DFT results

PBEsol on HSE06 geometries predicts that H_{i} in monoclinic ZrO2 in P2_1/c (charge 0, spin 1/2, about C1 symmetry, nucleus: Zr with 7 O at 2.05 to 2.30 Å, 5.71 Å from the atom with the most spin) (remark: hardly checked against measurements for such a metal; this charge is never the stable one; much of the isotropic part may be the PAW potential's error; the isotropic part is numerically unsure by about 3 MHz; the orbital term is left out, and may be large; the isotropic part lacks core polarization) has an isotropic hyperfine parameter a for zirconium-91 of -6.71 MHz. PBEsol on HSE06 geometries gives La_{Hf} in HfZrO4 in Pc (polar orthorhombic phase, Hf and Zr in alternate (001) planes, charge 0, spin 1/2, about C1 symmetry, nucleus: Zr with 7 O at 2.03 to 2.27 Å, 2.27 Å from the atom with the most spin) (remark: a lower, rearranged state exists; the defect's images may have set the spin's place; the isotropic part is numerically unsure by about 3 MHz; the isotropic part lacks core polarization) an isotropic hyperfine parameter a for zirconium-91 of 4.13 MHz. HSE06 gives a vacancy of Zr in ZrSiO4 in I41/amd (charge -3, spin 1/2, about Cs symmetry, nucleus: Zr with 8 O at 2.10 to 2.31 Å, 4.22 Å from the atom with the most spin) (remark: this charge is never the stable one; the state is in doubt; the isotropic part is numerically unsure by about 3 MHz; the isotropic part lacks core polarization) an isotropic hyperfine parameter a for zirconium-91 of 0.91 MHz.